Computed values

At the GFN1-xTB (tight binding) level, ordered Mo$_{0.75}$W$_{0.25}$S$_{2}$ (Imm2, No. 44) shows a computed VBM–CBM gap of 1.33 eV.

At the MN15-L level, Sb4SiS8 (F-43m) shows a computed VBM–CBM gap of 1.41 eV.

At the HISS+SOC level, an Al$_{2}$Ga$_{2}$Rh$_{3}$(0001) slab (R$\bar{3}$m, No. 166) (20.2 Å thick film) shows a computed VBM–CBM gap of 0.00 eV.

According to rVV10, HfTaNbWC4 (Cm) has a computed VBM–CBM gap of 0.00 eV.

According to HSE06, PdScP (Pnma, No. 62) has a computed VBM–CBM gap of 0.00 eV.

At the GW (G0W0 from r²SCAN) level, Bi$_{2}$Sr$_{2}$Ba (P$\bar{3}$m1, No. 164) shows a computed VBM–CBM gap of 1.18 eV.

At the PBEsol+DMFT level, ordered NiTe$_{0.5}$Se$_{1.5}$ (R$\bar{3}$m, No. 166) shows a computed VBM–CBM gap of 0.00 eV.

At the PBEsol level, Rh$_{7}$Cr$_{3}$ (C2/m, No. 12) (remark: not the ground state) shows a computed VBM–CBM gap of 0.00 eV.

At the HSE03+SOC level, a SnIn$_{2}$S(110) slab (I$\bar{4}$2d, No. 122) (4.4 Å thick film) shows a computed VBM–CBM gap of 1.42 eV.

According to HSE06, a Sn$_{5}$In$_{2}$(100) slab (Immm, No. 71) (8.4 Å thick film) has a computed VBM–CBM gap of 0.00 eV.

According to r²SCAN, the (001) surface of LaIrZn (Pnma) (12.3 Å film) has a computed VBM–CBM gap of 0.00 eV.

At the r²SCAN level, an IrAsTe(010) slab (P2$_{1}$/c, No. 14) (12.3 Å thick film) shows a computed VBM–CBM gap of 0.20 eV.